Computed values

1. Ta3Mo2 (Fmmm), (010) face, 4.6 Å film: DFT-PBEsol work function 4.69 eV
2. Si2CGe (P63mc), neutral V_Si (3-fold site), 32-atom cell, from the pure elements: DFT-PBEsol (remark: doubtful) formation energy -0.72 eV
3. B2 AuMg (Pm-3m), (110) face, 18.4 Å film: DFT-PBEsol mean distance to the nearest neighbour 2.796 Å, distance between the film's outermost nuclei 16.20 Å, shortest distance between two atoms 2.734 Å
4. gallium monoarsenide, Sn_As, 1 in 16: DFT-PBEsol lattice constant a 5.717 Å, mean distance from the doped site to its 4 nearest neighbours 2.564 Å, change in volume per atom 1.462 %
5. AlInO3 (R3c), (11-20) surface, 7.7 Å film: WC calculated smallest direct gap 1.789 eV
6. Sc4AlN5 (C2/m), (100) face, 13.6 Å film: DFT-PBE mean distance to the nearest neighbour 2.096 Å, distance between the film's outermost nuclei 12.28 Å, shortest distance between two atoms 1.886 Å
7. Nb3Br8 (R-3m), sheet, 1 layer: SevenNet-0 (machine-learned potential) (remark: doubtful: it includes the strain energy of another functional's geometry) formation energy -1.05 eV/atom
8. thorium oxide sulfide (P4/nmm), neutral Cu_i, 24-atom cell: DFT-r2SCAN largest shift of a host atom 0.054 Å
9. zinc tin antimonide (I-42d), Ga_Sn, 1 in 8: optB88-vdW (remark: doubtful: it includes the strain energy of another functional's geometry) substitution energy -0.08 eV
10. magnesium monoxide, (001) face, 12.6 Å film: DFT-PBEsol electron affinity 1.55 eV; vs lab value: MgO (Fm-3m): electron affinity 1 eV
11. zinc telluride, (110) face, 8.7 Å film: DFT-PBE surface energy 0.23 J/m2; vs lab value: surface energy 0.56 J/m² ((110) face, fracture energy, fracture experiments)
12. PtHg2GaPb2 (R-3m), neutral Pb vacancy, 24-atom cell, from the pure elements: DFT (LDA) (remark: doubtful: it includes the strain energy of another functional's geometry) formation energy 1.97 eV
13. Ba2LaTaO6 (R-3), neutral V_O, 30-atom cell: DFT-PBEsol mean outward shift of the defect site's first shell of neighbours 0.029 Å, largest shift of a host atom 0.135 Å
14. GaAlN2 (Cm), C_N (site 2 of 6), 1 in 12: r2SCAN+D3(BJ) (remark: doubtful: the moment doesn't fit the electron count, so bands are partly filled on this k-mesh) net spin moment of the cell 0.588 μB, largest spin moment on one atom 0.158 μB
15. Zr2TiSi3O12 (P2): DFT-HSE06 calculated band gap 5.94 eV
16. Y2ScInN4 (R-3m), neutral V_Sc, 32-atom cell: DFT-PBE (remark: doubtful: the moment doesn't fit the electron count, so bands are partly filled on this k-mesh) net spin moment of the cell 1.931 μB, largest spin moment on one atom 0.179 μB
17. IrCuAl2, (110) thin film, about 8 Å thick, with Ga for the outermost Al: DFT-PBEsol work function 4.81 eV
18. HfZr2AlC4 (Pmmm), Nb substituting for Zr, 25% Nb: LAK density of states within about 0.4 eV of the Fermi level 0.264 states/eV per atom
19. platinum: PW91 (remark: doubtful) density of states within about 0.4 eV of the Fermi level 1.557 states/eV per atom
20. Bi2InSbTe6, neutral V_Te (next to 2 Bi and 1 In) in a sheet, 20-atom cell, from the pure elements: DFT-PBE formation energy 1.14 eV
21. HfTiO4 (Pc), (010) surface, 14.7 Å film: DFT (LDA) mean distance to the nearest neighbour 1.905 Å, distance between the film's outermost nuclei 14.18 Å, shortest distance between two atoms 1.801 Å
22. MoReS3Te (P3m1), neutral V_Te, 24-atom cell, from the pure elements: SevenNet-0 (machine-learned potential) (remark: doubtful: it includes the strain energy of another functional's geometry) formation energy -1.07 eV
23. AgCuAu2Sn2 (Immm), (100) surface, 6.0 Å film: PET-OMat-S (machine-learned potential) surface energy 0.65 J/m2
24. magnesium silicon diphosphide (Pna21), (010) face, 12.1 Å film: DFT-PBE ionization energy 5.62 eV